DFT results

| crystal | space group | system | functional | result |
|---|---|---|---|---|
| EuTe | Fm-3m, no. 225 | uniaxial strain ∥ [111]: -1% | PBEsol | total magnetic moment per atom 3.5 Bohr magnetons per atom |
| ScKH2F2 | R3m | - | rev-vdW-DF2 | ΔEf -2.0 eV atom⁻¹ |
| ZrTi3Si2Ge2 | Pm | +1.6% biaxial strain in the (010) plane | r2SCAN | unit-cell edge length a 5.226 Å; unit cell dimension b 3.639 Å; length of lattice vector c 7.392 Å; crystal density 5.501 g/cm3; average nearest-neighbour interatomic distance 2.562 Å; minimum first-shell distance around Zr 2.683 Å |
| ordered AlP0.5As0.5 | R3m, no. 160 | - | HSE06@PBE | calculated smallest direct gap 2.887 eV |